* Be3Te4Zn (space group #215): HSEsol calculated Eg^dir 2.58 eV, calculated electronic band gap Eg with SOC included 2.26 eV, density 5.36 g/cm^3, E_hull (compound itself excluded from the hull) 20 meV atom⁻¹
* Pb2Y2O7 (space group Fd-3m), (100) surface: r2SCAN ionization energy 4.23 eV
* Li7Zr4N7 (space group P3m1): r2SCAN shear modulus 89 GPa, Young's modulus (Y) 218 GPa
* Cu2I5V (space group #8), (20-1) surface plane, slab: large: r2SCAN adsorption energy of H2O calculated with the r²SCAN functional -0.24 eV
* HfTe (space group I41md): r2SCAN+rVV10 magnetic moment 0.00 Bohr magnetons per atom
* Li2FeO4 (space group Fd-3m): HSE06 calculated VBM–CBM gap 2.34 eV
* ordered W0.4Mo0.6O3 (space group #4), spin-unpolarized: r2SCAN+U+rVV10 E_f -2.00 eV per atom
* zirconium nitride (space group #194), Cu as a dilute alloying solute: r2SCAN dilute heat of solution of Cu 1.75 eV, solution energy of Cu at the solubility limit 1.75 eV, relaxation volume of the Cu solute -2.1 Å³, ΔH_sol(saturation) − ΔH_sol(elemental reference) 0.00 eV
* Br2Cl4K2PbSn (space group #1), (110) surface plane: r2SCAN+rVV10 surface formation energy 0.22 J/m²
* ilmenite-type magnesium metagermanate (space group #148), (0001) surface plane: HSE06, as a correction to r2SCAN+rVV10 ionisation potential at the HSE06 level 6.64 eV, electron affinity χ calculated with HSE06 0.68 eV
* lanthanum tantalate (space group #13): HSE06 calculated VBM–CBM gap 5.57 eV
* LaHfSiB3O10 (space group Pc): HSE06 magnetic moment 0.00 Bohr magnetons per atom
* Bi2S4Sb4Se3Te4Zn2 (space group #164): r2SCAN+rVV10 E_f -0.37 eV per atom
* SrMn11SeS11 (space group Cm): HSE06 (remark: the magnetic order is undecided) maximum local magnetic moment 4.46 μ_B, spontaneous magnetization 0.13 T, min(E_non-FM) − EFM -57 meV per magnetic atom
* C3HfMoTa (space group #63): r2SCAN bulk modulus B 315 GPa
* ordered Mg0.5Hg0.5Te (space group #160): r2SCANh magnetic moment 0.00 Bohr magnetons per atom
* Au8WTcSb6F48 (space group P-1): r2SCAN+rVV10 bulk modulus B 24 GPa
* Cl24Li6NaPb8 (space group #5): HSE06 calculated electronic band gap Eg with SOC included 1.57 eV, density 3.79 g/cm^3, E_hull (compound itself excluded from the hull) 47 meV atom⁻¹
* ordered K0.5Na0.5ThMg2P2N (space group #99): r2SCAN+rVV10 calculated VBM–CBM gap 1.80 eV
* ordered Mg0.25Zn2.75Ni2Ge (space group #1), (111) surface plane: RPBE (remark: relaxed again to a volume 9% larger than its try's) E_ads(O) from RPBE -0.39 eV, energy of adsorption of CO (GGA-RPBE) -1.09 eV, energy of adsorption of O minus that of CO using the Hammer–Hansen–Nørskov revised PBE (RPBE) functional 0.70 eV
* InPt3Sn5 (space group #44), (010) surface plane: r2SCAN vacuum work function 4.64 eV
* Bi2CuNi (space group #164), (01-11) surface plane, spin-unpolarized: r2SCAN vacuum work function 4.26 eV
* double perovskite Ba2FeO6W (space group #225), (331) surface plane: r2SCAN surface formation energy 0.98 J/m²
* AlLi7Nb2O10 (space group #2): r2SCAN bulk modulus B 116 GPa